Task: estimate the HSE06 result for Ag2Zn2Mo3O12 (P1).
Answer: net magnetic moment 0.0 μB/atom

Q: What does r2SCAN give for HfPTa2 (Cmcm)?
A: The net magnetic moment is 0.0 μB/atom.

Task: estimate the r2SCAN result for Ba4Bi3O12Sr (Im-3m).
Answer: net magnetic moment 0.0 μB/atom

Q: What does r2SCAN give for NTi2Zn (Cmcm)?
A: The net magnetic moment is 0.0 μB/atom.

Task: estimate the r2SCAN+rVV10 result for HP2 (C2/m).
Answer: net magnetic moment 0.0 μB/atom

Task: estimate the r2SCAN result for NbO12Sb6 (R-3).
Answer: net magnetic moment 0.0 μB/atom

Q: What does HSEsol give for Cu2Ga2STe3 (C2)?
A: The net magnetic moment is 0.0 μB/atom.

Q: What does PBEsol give for Ge2La3Ni2 (Immm)?
A: The net magnetic moment is 0.0 μB/atom.

Q: What does r2SCAN give for Fe11Si5 (Pm-3m) (remark: the magnetic order is undecided)?
A: The net magnetic moment is 1.0 μB/atom.

Q: What does r2SCAN give for Ta2Nb2C3 (R-3m)?
A: The net magnetic moment is 0.0 μB/atom.

Task: estimate the r2SCAN+rVV10 result for hexagonal O2SY2 (P-3m1).
Answer: net magnetic moment 0.0 μB/atom

Task: estimate the HSEsol result for thortveitite-type In2Ge2O7 (C2/m).
Answer: net magnetic moment 0.0 μB/atom